Formula, Space group, Method, Result, experimental value
tetragonal ScAg4, "I4/m, tetragonal", HSE06 hybrid DFT, DOS near EF (about ±0.4 eV) 0.292 states/eV per atom; highest Γ-point phonon frequency of the simulation cell 207.8 cm-1, -
orthorhombic TaPt, "Cmcm, orthorhombic", HSE12s, calculated bandgap 0.00 eV, "TaPt (phase not stated): band gap 0 eV (a metal, no gap)"